First-principles data

## Ga3Ba2Ge (#69)
r2SCAN+rVV10 results
theoretical density: 5.53 g/cm^3
energy above the lowest-energy combination of other phases: -10 meV per atom
cohesive energy per atom: 3.58 eV atom⁻¹
density of states at the Fermi level: 0.35 per eV per atom